Computed values

Q: What does PBEsol give for a tellurium substitutional on antimony in ordered GaSb0.75P0.25 in P-43m (8.33% Te)?
A: The lattice constant a is 5.963 Å, the mean distance from the doped site to its 4 nearest neighbours is 2.723 Å and the change in volume per atom is 1.038 %.

Q: What does PET-OMat-S (machine-learned potential) give for WZrTe8 in P422?
A: The lowest optical phonon at the zone centre (negative if imaginary) is 64.14 cm⁻¹.

Q: What does PBEsol give for S substituting for P (site 1 of 4) in InGa3P4 in R3m (25% S)?
A: The calculated gap between filled and empty levels is 0.000 eV.

Q: What does r2SCAN+SOC give for the (1 0 0) MnP-type IrSi surface in Pnma (11.1 Å film) (remark: doubtful: it includes the strain energy of another functional's geometry)?
A: The surface energy is 2.72 J/m².

Task: estimate the r2SCAN+D3(BJ) result for a 2D form of BiSbSe2Te in R3m (3 layers).
Answer: ionization energy 5.55 eV

As measured, NbN (phase not stated) has a work function of 3.92 eV.
Task: estimate the LDA result for the (11-20) WC-type NbN surface in P-6m2 (8.9 Å film).
Answer: work function 4.34 eV

Q: What does WC give for V substituting for Zr in ZrNbCN in P4/mmm (12.5% V)?
A: The density of states within about 0.4 eV of the Fermi level is 0.396 states/eV per atom.

Task: estimate the PBEsol result for Ca2N in R-3m.
Answer: density of states within about 0.2 eV of the Fermi level 0.301 states/eV per atom and mean Fermi velocity 4.570 10⁵ m/s